Computed values

When the etch step (*Si)SiH2Cl + HF(g) + H2O(g) → *SiH + H2O(g) + SiH2ClF(g) (HF breaking the last Si-Si back bond, with H2O as the proton's relay) on H-terminated Si(111) (one H per surface Si atom) (cell area 1.15 nm²) is calculated with HSE06-D3(BJ)//r²SCAN+rVV10 with a CCSD(T) cluster correction (remark: r2SCAN+rVV10 missed its lab check on barriers), the E_act (adsorbed reactants → TS) is 1.19 eV, the E(TS) − E(separated reactants) is 0.59 eV, the backward barrier from the surface-bound products is 2.06 eV and the effective activation energy E_a,eff (largest rise from any state to any subsequent state, desorption included) is 1.29 eV.
When the reaction O-H* + SiH2(NHtBu)2 → O-SiH(NHtBu)2* + H2 (first ligand exchange) on amorphous SiO2 with 4.1 OH per nm² (1.45 nm² cell) is calculated with RPBE//r²SCAN+rVV10 (remark: r2SCAN+rVV10 missed its lab check on barriers; one patch of a glass that a learned potential made), the E_act (adsorbed reactants → TS) is 1.73 eV, the ΔE‡ relative to separated reactants is 1.91 eV, the backward activation energy from the adsorbed product complex is 2.52 eV and the overall ΔE‡ including the desorption step (greatest rise from any state to any that follows it) is 1.91 eV.
We ran rev-vdW-DF2//r²SCAN+rVV10 on the reaction Cl* + H* → HCl(g) (recombinative desorption) at the two atoms of one dimer (Si-Cl and Si-H) on otherwise hydrogen-covered Si0.5Ge0.5(001)-(2×1) surface (2.46 nm² supercell) (remark: r2SCAN+rVV10 missed its lab check on barriers; no saddle was found; one random arrangement of the alloy) and found that its activation energy is 2.72 eV.
We ran optB88-vdW//r²SCAN+rVV10 on the reaction N-H* + SiMe2Cl2 → N-SiMe2Cl* + HCl (SiMe2Cl2 = dichlorodimethylsilane) on amorphous Si3N4 surface with 4.3 NH2 nm⁻² and 4.3 NH nm⁻² (surface cell area 1.16 nm²) (remark: r2SCAN+rVV10 missed its lab check on barriers; its edge-sharing tetrahedra may be unusually reactive; one patch of a glass that a learned potential made; the slab has a lower form) and found that its surface reaction barrier starting from the adsorbed state is 0.58 eV and its apparent barrier (transition state vs. separated reactants) is -0.10 eV.